Simulation summary

Calculations on an unsaturated bond on a Si atom bonded to three N atoms, close to the interface of Si$_{3}$N$_{4}$ on the polar faces of Al$_{0.25}$Ga$_{0.75}$N (1.0 Å into the amorphous Si3N4 from interface 2, the N face, (000-1), of Al0.25Ga0.75N against Si3N4, total charge 0, reaction: Si-H + NH3 → Si-NH2 + H2) with r²SCAN (remark: one path at one site in one model; not checked against measurements) yield an energy of the initial state relative to the neutral passivated site alone and NH3 in the gas of 0.26 eV, an energy of the transition state relative to the neutral passivated site alone and NH3 in the gas of 2.25 eV and an energy of the final state relative to the neutral passivated site alone and NH3 in the gas of 1.03 eV.